r2SCAN+rVV10 shifted to the HSE06 gap predicts that monoclinic Tl$_{2}$TcBr$_{2}$F$_{4}$ [C2/m, no. 12] has a threshold energy for direct absorption of 10 per micrometer of 3.94 eV.
r2SCAN with HSE06 band edges predicts that antisite Hf on the Sr sublattice ($\mathrm{Hf_{Sr}}$) in rhombohedral Sr$_{7}$Hf(BO$_{3}$)$_{6}$ [R$\bar{3}$, no. 148] (3a site (0, 0, 0), most favorable growth conditions for the defect) has an E$_{form}$ (E$_{F}$ at midgap) of -0.69 eV.
r2SCAN+SOC predicts that tetragonal Ni$_{12}$GaSn$_{3}$ [P4/mmm, no. 123] has a magnetocrystalline anisotropy energy per unit volume of -0.058 MJ/m³ and a MCA energy of -0.014 meV per magnetic atom.
r2SCAN+U shifted to the HSE06 gap predicts that trigonal NaNi(SO$_{4}$)$_{2}$ [P$\bar{3}$, no. 147] has an optical absorption coefficient for vertical transitions at a wavelength of 589 nm of 31 per μm.
r2SCAN+rVV10 predicts that gold-197 Mössbauer spectra of Ag8AuTe6 [R-3, #148] has a quadrupole splitting (QS) at the Au site of 0.34 mm/s, a principal component of the electric field gradient at the gold site of 3.17 ×10²¹ V/m² and an asymmetry parameter of the electric field gradient at Au of 0.00.
DFT (r2SCAN) predicts that Sr2NiAuIn4 [Amm2] has a principal component of the electric field gradient at the gold site of 9.10 ×10²¹ V/m² and an asymmetry parameter of the electric field gradient at Au of 0.61.
r2SCAN+U predicts that triclinic CuHg$_{2}$NiF$_{8}$ [P$\bar{1}$, no. 2] has a principal component of the electric field gradient at the mercury site of 6.64 ×10²¹ V/m² and an asymmetry parameter of the electric field gradient at Hg of 0.36.
DFT (r2SCAN) gives Ti3Te4 [C2/m] a closest Ti–Te contact distance of 2.75 Å.
DFT (r2SCAN) gives rhombohedral Ra$_{2}$EuBiO$_{6}$ [R$\bar{3}$, no. 148] a closest Bi–O contact distance of 2.11 Å, a closest Eu–O contact distance of 2.28 Å and a closest Ra–O contact distance of 2.99 Å.
DFT (r2SCAN) gives orthorhombic Sc$_{2}$HfCuAu$_{2}$Zn$_{3}$ [Amm2, no. 38] an abs(C$_{Q}$) for Hf of 881 MHz and a highest-frequency Hf NQR line of 189 MHz.
DFT (r2SCAN) predicts that cubic Ag$_{3}$Sn$_{2}$Si$_{3}$P$_{6}$ [I$\bar{4}$3m, no. 217] (T = 300 K) has a percent of heat-carrying phonon scattering due to four-phonon processes of 11 and a coherences' conductivity κ$_{C}$ as a percentage of total lattice thermal conductivity of 16.
r2SCAN+rVV10 with HSE06 band edges gives a Ta-on-W substitution ($\mathrm{Ta_{W}}$) in monoclinic WO(P$_{2}$O$_{7}$) [C2/m, no. 12] (at the chemical potential limit most favorable to the defect) a formation energy E$_{f}$ of the defect with charge 0 for a Fermi level at the top of the valence band of 2.21 eV and a formation energy E$_{f}$ of the defect with charge -1 for a Fermi level at the top of the valence band of 3.44 eV.
r2SCAN+SOC gives holes in orthorhombic AgCuS [Cmcm, no. 63] (remark: The undoped crystal's own electrons and holes change the coefficient by 10 μV/K or more up to 10¹⁹ per cm³ at 600 K and up to 10²⁰ at 900 K, and the second set's often at heavier doping and lower temperature too. Those values, of which some even have their sign reversed, hang on the gap, and on giving electrons and holes the same relaxation time. r2SCAN usually makes a gap too narrow. HSE06 gives these bands a gap of 1.04 eV) a thermoelectric power (TEP) at room temperature with doping of 1e+18 per cubic centimetre of 458 uV/K and a thermoelectric power (TEP) at room temperature with doping of 1e+21 per cubic centimetre of 49 uV/K.
HSE06+SOC predicts that holes in orthorhombic Ca$_{2}$InN [Cmcm, no. 63] has a maximum S²σ/τ at room temperature of 3.1 ×10¹⁰ W/(m K² s).
DFT (r2SCAN) predicts that tetragonal MgPd$_{6}$Pt [P4/mmm, no. 123] has a principal component of the electric field gradient at the platinum site of 2.82 ×10²¹ V/m² and an asymmetry parameter of the electric field gradient at Pt of 0.00.
r2SCAN+U gives a randomly mixed alloy of Ni$_{0.625}$Cr$_{0.375}$O [Fm$\bar{3}$m, no. 225] (remark: The cell didn't keep the structure that is given, since it was strained by 9%, so its values are those of a distorted form) a net spin moment m$_{s}$ of 0.00 Bohr magnetons per atom and a departure of the cell volume from Vegard's law (positive if larger) of -1.0 %.